formula & symmetry & system & method & remark & result & measured \\
\hline
GaP & P42/mnm & - & HSE12 & - & calculated E_gap 2.13 eV & GaP (F-43m): band gap 2.24 eV (300 K) \\
AlZn₂Cu₅ & I4/mmm, No. 139 & (100) facet, 5.6 Å film & DFT (PBEsol) & doubtful & average DOS within approximately ±0.2 eV of the Fermi level 0.289 states/eV per atom & - \\
NaBa2Ta3O9 & P-3m1 & S substituting for O (4-fold site), 1 in 18 & MS1 & - & average DOS within approximately ±0.4 eV of the Fermi level 0.208 states/eV per atom & - \\
CoRu₂ & P-6m2, No. 187 & (11-20) facet, 7.9 Å film & BLYP & - & work function Φ 3.78 eV & - \\
trigonal NbLiO₃ & - & Te at the Nb position, 7.14% Te & r2SCAN meta-GGA & - & lattice parameter along the a axis 5.141 Å; unit cell dimension c 13.90 Å; average distance from the dopant site to its 6 nearest neighbors 2.046 Å; ΔV/V (per-atom volumes) 0.272 % & - \\
A15 W₃Si & - & Zn at the Si position, 1 in 8 & r2SCAN+D3(BJ) & - & substitution energy E_sub 0.68 eV & - \\
AgBO₂ & I-42d, No. 122 & (110) facet, 8.2 Å film & TASK & - & CBM depth below vacuum 2.93 eV & - \\
ZrAuIn & P63mc & (11-20) surface, 11.4 Å film & TM & doubtful: it includes the strain energy of another functional's geometry & specific surface energy 1.82 J/m² & - \\
InCd₂NaS₄ & I-42m, No. 121 & (100) facet, 9.0 Å film & HSE06 hybrid DFT & - & avg. NN distance rNN 2.470 Å; distance between the top and bottom atomic planes of the slab 9.016 Å; shortest interatomic distance 2.385 Å & - \\
InSc₂N₃ & C2/c, No. 15 & (010) facet, 14.4 Å film & DFT (PBEsol) & - & calculated minimum vertical band gap 0.496 eV & - \\
GaZn₄Pt₅ & P4/mmm, No. 123 & - & HISS & - & average DOS within approximately ±0.2 eV of the Fermi level 0.177 states/eV per atom & - \\
SnInZn₂Ba & P4/nmm, No. 129 & - & r2SCAN meta-GGA & - & mean atomic volume 25.4 Å^3/atom & - \\
Pd9CuSn2 & P4/mmm & Al substituting for Sn, 1 in 4 & r2SCAN meta-GGA & - & lattice parameter along the a axis 3.977 Å; unit cell dimension c 11.51 Å; average distance from the dopant site to its 12 nearest neighbors 2.766 Å; ΔV/V (per-atom volumes) -1.596 % & - \\
InNaP & C2/m, No. 12 & Ge at the P position, 1 in 12 & HSE06 hybrid DFT & - & substitution energy E_sub 1.37 eV & - \\
Hg₃CdSSe₃ & Amm2, No. 38 & - & Stillinger-Weber (force field) & - & shear modulus (VRH average) 23.14 GPa; Young's modulus (Voigt–Reuss–Hill average) 60.87 GPa; maximum zone-centre vibrational frequency of the computational cell 345.6 cm-1; mixing energy relative to Cd₄SSe₃ and Hg₄SSe₃ in the Amm2 structure 2.586 meV atom⁻¹; Hill-averaged Poisson ratio 0.315; polycrystalline longitudinal elastic wave velocity vl 3.385 km/s & - \\
RhMg₂Sr & R3m, No. 160 & Ca at the Mg position (site 1 of 2), 1 in 16 & HSE06 hybrid DFT & - & average DOS within approximately ±0.4 eV of the Fermi level 0.398 states/eV per atom & - \\
TaNi6Cu5 & P2/m & (001) surface, 18.4 Å film & HSEsol & doubtful: it includes the strain energy of another functional's geometry & specific surface energy 1.81 J/m² & - \\
Si₂Ge & P4₃2₁2, No. 96 & - & GAM & - & ΔEf 0.29 eV atom⁻¹ & - \\
Mg₂BaP₂O₈ & P-3, No. 147 & (10-11) facet, 12.0 Å film & HISS & - & ionization potential 8.16 eV & - \\
AgNa₂P & Cmcm, No. 63 & K at the Na position, 1 in 16 & DFT-LDA & doubtful: it includes the strain energy of another functional's geometry & substitution energy E_sub 0.20 eV & - \\
HgCd₂SeTe₂ & Cm, No. 8 & N at the Se position, 1 in 6 & r2SCAN meta-GGA & - & lattice parameter along the a axis 14.90 Å; unit-cell edge length b 4.474 Å; unit cell dimension c 6.366 Å; average distance from the dopant site to its 4 nearest neighbors 2.181 Å; ΔV/V (per-atom volumes) -3.337 % & - \\
Na2ScSbS4 & P2/m & - & DFT (PBEsol) & - & ΔEf -1.23 eV atom⁻¹ & - \\
Ga₃Rh₂RuSc₃ & P-62m, No. 189 & (10-10) facet, 18.9 Å film & BEEF-vdW & doubtful: it includes the strain energy of another functional's geometry & specific surface energy 1.58 J/m² & - \\
W₃MoZr₂O₁₆ & P1, No. 1 & - & r2SCAN meta-GGA & - & ΔEf -2.66 eV atom⁻¹ & - \\